First-principles data

Q: What does PBEsol give for CaRhSiN in P4/nmm, No. 129?
A: The bulk modulus is 126 GPa.

Q: What does PBEsol give for YPd₂Al₃ in P6/mmm, No. 191 (under biaxial strain of -1.5% in the (101̄0) plane)?
A: The lowest optical phonon at the zone centre (negative if imaginary) is 110.9 cm⁻¹.

Q: What does HSE06+D3(BJ) give for InBiSe in P2₁/m, No. 11?
A: The lowest optical phonon at the zone centre (negative if imaginary) is 33.23 cm⁻¹.

Task: estimate the rev-vdW-DF2 result for BaSe3 in Cmcm.
Answer: lowest optical phonon at the zone centre (negative if imaginary) 43.46 cm⁻¹

Q: What does r2SCAN give for BaPdO3 in P63/mmc?
A: The highest zone-centre vibration of the computed cell is 598.0 cm⁻¹.

Task: estimate the HSE06 result for K₂CuIrH₆ in P3̄m1, No. 164.
Answer: volume 14 Å³/atom

Q: What does LDA give for SrCuSn in P6₃/mmc, No. 194?
A: The density of states within about 0.2 eV of the Fermi level is 0.922 states/eV per atom.

Q: What does TM give for L12 Fe₃Pt in Pm3̄m, No. 221 (under biaxial strain of +2.4% in the (110) plane)?
A: The magnetic moment is 2.2 μB/atom.
In experiments on unstrained Fe3Pt (Cu3Au (L1_2) type, ordered, Pm-3m), the saturation moment per atom is 2.2 μB (extrapolated to 0 K, magnetization).